Within DFT (r2SCAN), Sr$_{2}$AuGa$_{3}$Sn$_{4}$ (space group #115) is found to have an electric field gradient V$_{zz}$ at Sr of 1.18 ×10²¹ V/m², a Sr-site field-gradient asymmetry parameter of 0.78, a magnitude of the Sr quadrupole coupling constant of 8.71 MHz and a Sr NQR frequency ν$_{NQR}$ (highest line) of 1.38 MHz. BaSc$_{2}$Sb$_{2}$O (space group #123) was studied in r²SCAN+rVV10, where its magnitude of the Sc quadrupole coupling constant equals 18.9 MHz, its Sc NQR frequency ν$_{NQR}$ (highest line) equals 3.82 MHz, its electric field gradient V$_{zz}$ at Sb equals 6.56 ×10²¹ V/m², its Sb-site field-gradient asymmetry parameter equals 0.00, its magnitude of the Sb quadrupole coupling constant equals 86.2 MHz and its Sb NQR frequency ν$_{NQR}$ (highest line) equals 25.9 MHz. Within DFT (r2SCAN), Ti$_{6}$PdZn (space group #200) is found to have an orbital-resolved DOS at E$_{F}$ for Ti 3d (eV⁻¹ per Ti atom) of 1.15, an orbital-resolved DOS at E$_{F}$ for Pd 4d (eV⁻¹ per Pd atom) of 0.20 and an orbital-resolved DOS at E$_{F}$ for Zn 3d (eV⁻¹ per Zn atom) of 0.030. Fr$_{2}$MoF$_{5}$ (space group #123) was studied in r²SCAN+U, where its mean Bader charge on francium atoms equals 0.94 e, its mean Bader charge on molybdenum atoms equals 2.14 e and its mean Bader charge on fluorine atoms equals -0.81 e.